DFT results

RhO(CH₂CHCHCH₂)(ads) → Rh(CH₂CHCHCH₂)(ads) + O(ads) on the Rh(211) surface was studied in harmonic transition-state theory on optB88-vdW//rev-vdW-DF2 (remark: the same calculation in rev-vdW-DF2 missed its lab check on barriers), where its log10 of the forward rate constant in s⁻¹ (200 °C) equals 11.0, its log10 of the forward rate constant in s⁻¹ (300 °C) equals 11.5, its log10 of the forward rate constant in s⁻¹ (400 °C) equals 11.8 and its log10 of the backward rate constant in s⁻¹ (300 °C, per site at unit coverages) equals 8.4.